First-principles data

## La3ScO6 in R-3
DFT (r2SCAN) results
per-atom electron population of the occupied O(2p) states: 4.8
centre of gravity of the occupied O 2p states with respect to the top of the valence band: -1.27 eV